1. LaYPS in R3m: LDA (remark: doubtful: it includes the strain energy of another functional's geometry) formation energy -2.00 eV atom⁻¹
2. monoclinic ordered In$_{0.625}$Al$_{0.375}$N in Pm, substitutional O impurity at the N site (site 1 of 6), 1 out of 16: HSE06 computed largest gap near E$_F$ 1.724 eV, computed energy gap between occupied and unoccupied states 0.000 eV
3. CrGe2F6 in P-1, neutral F vacancy (site 2 of 3), 36-atom cell: r²SCAN+rVV10 net magnetic moment of the simulation cell (spin only) 15 μ_B, maximum spin magnetic moment on a single atom 3.322 μ_B
4. In3GaAl4Sb8 in Pm, neutral Sb-on-In antisite (site 2 of 3), 32-atom cell: r2SCAN computed energy gap between occupied and unoccupied states 0.000 eV